First-principles data

Ba2PdIn4Ga3 (space group P-4m2) by DFT-r2SCAN -> mean Bader atomic volume of barium 28.0 Å³, mean Bader atomic volume of palladium 25.1 Å³, mean Bader atomic volume of indium 26.1 Å³, mean Bader atomic volume of gallium 24.3 Å³
Co4Al13 (space group C2/m) by DFT-r2SCAN -> worst-axis ρ0λ 36.3 ×10⁻¹⁶ Ω m²
Pb2ZnTeO6 (space group C2/m) by DFT-r2SCAN -> average net Bader charge per Pb atom 1.45 e, average net Bader charge per Zn atom 1.45 e, average net Bader charge per Te atom 3.40 e, average net Bader charge per O atom -1.29 e
RbAgYCl6 (space group C2) by r2SCAN+rVV10 -> energy above the ground-state hull 71 meV atom⁻¹, cohesive energy per atom 3.69 eV/atom, crystal density 2.93 g/cm3
Ca3Au2As (space group P-3m1) by DFT-r2SCAN -> optical reflectivity R at 450 nm 53 %, optical reflectivity R at 550 nm 55 %, optical reflectivity R at 633 nm 49 %, optical reflectivity R at 650 nm 47 %
pyrochlore yttrium dititanate by r2SCAN + spin-orbit coupling -> electronic band gap at the r2SCAN+SOC level 3.28 eV
La12Co6Sb (space group Im-3) by DFT-r2SCAN -> average net Bader charge per La atom 0.88 e, average net Bader charge per Co atom -1.36 e, average net Bader charge per Sb atom -1.81 e
BaAuIn (space group P-62m) by DFT-r2SCAN -> free-carrier plasma energy without interband screening 3.48 eV, lowest principal unscreened plasma frequency 3.38 eV, position of the lowest plasmon resonance 9.01 eV, plasmonic quality factor −ε1/ε2 at 633 nm 0.52, total solar absorptance of an opaque surface 41 %, visible light transmission (VLT) through a 10 nm film 39 %
YAu3 (space group Fm-3m) by DFT-r2SCAN -> λ_dip (reflectance) 410 nm, reflectance at the dip 16 %
AmWO4 (space group C2/c) by r2SCAN+U -> Am-projected spin moment magnitude from a calculation with spin-orbit coupling 5.33 μB, W-projected spin moment magnitude from a calculation with spin-orbit coupling 0.41 μB, net spin moment μS from a spin-orbit calculation 6.83 μB per formula unit
Ca2BiRhO6 (space group P2_1/c) by DFT-r2SCAN -> n(O 2p) per atom summed over filled states 5.1, occupied O 2p band centre relative to the VBM -3.48 eV
TiCr2Si6 (space group C222) by DFT-r2SCAN -> Ti local moment 0.22 μB, Cr local moment 0.89 μB
Y5Au2In (space group I4/mcm) by DFT-r2SCAN -> logarithmic volume derivative of the magnetic moment -0.16, modulus of hydrostatic compression 59.0 GPa
V2CSe (space group P6_3/mmc) by DFT-r2SCAN -> calculated bandgap 0.00 eV
RbCrVS3 (space group P2_1/m) by DFT-r2SCAN -> hole mass parallel to the c-axis 0.85 m0, hole mass along the b-axis 2.0 m0
CaCr3O(PO4)3 (space group P2_1/m) by r2SCAN+U -> band gap pressure coefficient -11.4 meV/GPa, calculated derivative of the band gap with respect to ln V 1.23 eV, calculated logarithmic volume derivative of the minimum direct bandgap 1.28 eV, logarithmic volume derivative of the magnetic moment 0.09, modulus of hydrostatic compression 107 GPa